Formula & System & Method & Remark & Result \\
\hline
amorphous HfO2 film surface with an areal OH density of 6.7/nm² & reaction O-H* + InMe3 → O-InMe2* + CH4 (InMe3 = trimethylindium) at a full inhibitor layer of (dimethylamino)trimethylsilane (bound by SiMe3(NMe2) + H* → SiC3H9* + C2H7N; 2.5 per nm²), less one molecule per cell,, supercell area 1.19 nm², p_gas = 10 Pa & transition-state theory on r²SCAN+rVV10 & not checked against measurements; one patch of a glass that a learned potential made; with estimated vibrations & log10 of the net rate per site in s⁻¹ at 150 °C, ignoring competing reactions 2.0; log10 of the net rate per site in s⁻¹ at 250 °C, ignoring competing reactions 1.1; log10 of the net rate per site in s⁻¹ at 350 °C, ignoring competing reactions 0.5 \\
pristine Cu(111) & reaction [C6H6N]* + AlHMe2 → Me* + [C6H6N]AlHMe (AlHMe2 = hydridodimethylaluminium) at a full inhibitor layer of aniline (bound by aniline → C6H6N* + ½ H2; 5.4 per nm²), supercell area 1.48 nm², p_gas = 10 Pa & transition-state theory on optB88-vdW//r²SCAN+rVV10 & not checked against measurements; a lower path may exist; an inhibitor lifts off the surface, over an unknown barrier; from a constrained structure, not a true saddle; includes a rearrangement of the surface; its electronic state is in doubt; the final products' energy is unknown; the top may be a constrained point on the way into the layer; with estimated vibrations & log10 of the net rate per site in s⁻¹ at 150 °C, ignoring competing reactions -38.3; log10 of the net rate per site in s⁻¹ at 250 °C, ignoring competing reactions -30.8; log10 of the net rate per site in s⁻¹ at 350 °C, ignoring competing reactions -25.7 \\
pristine Ru(0001) & reaction Ru(EtCp)2 → C14H17Ru* + H* (by C-H scission; Ru(EtCp)2 = bis(ethylcyclopentadienyl)ruthenium) at a full inhibitor layer of 1-hexene (bound by BuCHCH2 → C6H11* + ½ H2; 4.4 per nm²), supercell area 1.57 nm², p_gas = 10 Pa & transition-state theory on r²SCAN+rVV10 & not checked against measurements; assumes that the H is carried off; with estimated vibrations & log10 of the net rate per site in s⁻¹ at 150 °C, ignoring competing reactions -13.1; log10 of the net rate per site in s⁻¹ at 250 °C, ignoring competing reactions -11.0; log10 of the net rate per site in s⁻¹ at 350 °C, ignoring competing reactions -9.4 \\
pristine TiN(100) & reaction RuCpEt(CO)2 → Ru(C5H5)Et(CO)* + CO* (RuCpEt(CO)2 = dicarbonyl(cyclopentadienyl)(ethyl)ruthenium) at a full inhibitor layer of bis(dimethylamino)dimethylsilane (bound by SiMe2(NMe2)2 → SiC4H12N* + C2H6N*; 1.1 per nm²), less one molecule per cell,, supercell area 1.78 nm², p_gas = 10 Pa & transition-state theory on rev-vdW-DF2//r²SCAN+rVV10 & not checked against measurements; an unconfirmed saddle; other bonds change too; the product can fall back, so it assumes a further step that takes 1 s; with estimated vibrations & log10 of the net rate per site in s⁻¹ at 150 °C, ignoring competing reactions -7.3; log10 of the net rate per site in s⁻¹ at 250 °C, ignoring competing reactions -9.0; log10 of the net rate per site in s⁻¹ at 350 °C, ignoring competing reactions -10.2 \\
α-cristobalite SiO2(101) with 4.9 single silanols per nm² & reaction O-H* + MoCl5 → O-MoCl4* + HCl at a full inhibitor layer of (dimethylamino)trimethylsilane (bound by SiMe3(NMe2) + H* → SiC3H9* + C2H7N; 2.5 per nm²), 1.63 nm² cell, gas at 10 Pa & transition-state theory on HSE06-D3(BJ)//r²SCAN+rVV10 & not checked against measurements; with estimated vibrations & log10 of the net rate per site in s⁻¹ at 250 °C, ignoring competing reactions -14.6; log10 of the net rate per site in s⁻¹ at 400 °C, ignoring competing reactions -11.8; log10 of the net rate per site in s⁻¹ at 550 °C, ignoring competing reactions -10.0 \\
pristine W(110) & reaction MoO2Br2 → MoO2Br* + Br* at a full inhibitor layer of aniline (bound by aniline → C6H6N* + ½ H2; 2.7 per nm²), less one molecule per cell,, supercell area 1.48 nm², p_gas = 10 Pa & transition-state theory on optB88-vdW//r²SCAN+rVV10 & not checked against measurements; the product can fall back, so it assumes a further step that takes 1 s; with estimated vibrations & log10 of the net rate per site in s⁻¹ at 250 °C, ignoring competing reactions -1.4; log10 of the net rate per site in s⁻¹ at 400 °C, ignoring competing reactions -0.9; log10 of the net rate per site in s⁻¹ at 550 °C, ignoring competing reactions -0.6 \\